Simulation summary

Within DFT (r2SCAN), an In atom (with a share of the trapped electrons; neighbours O at 2.09 and 2.35 Å; nearest metal Zn at 2.77 Å; 1.39 Å from the defect) at an O vacancy (charge 0; the missing O was bonded to 2 In and 2 Zn; nearest metals In at 1.4 Å, Zn at 1.8 Å, In at 2.4 Å, Zn at 2.8 Å and In at 3.8 Å) in am-InGaZnO4 (remark: not checked against measurements; a learned potential made the glass; with the core hole its sign may differ) is found to have an initial-state In 1s core-level binding energy shift relative to the In average in the defect-free film of 0.30 eV and an initial-state ΔBE(In 1s) vs. the same atom without the defect of 0.24 eV.